{"formula": "Im-3m W(110) on P-4m2 AlInP2(112) [zincblende (110)]", "xc": "r²SCAN+rVV10", "remark": "this method failed a lab check: work of separation", "ideal work of separation [J/m²]": 3.14}